Simulation summary

[PBE] TiWCP (P6̄m2), +0.5% strain applied along the [0001] axis: DOS near EF (about ±0.2 eV) = 0.414 states/eV per atom, E_strained − E_unstrained = 0.216 meV per atom, longitudinal stress in uniaxial tension (+) or compression (−) = 1.234 GPa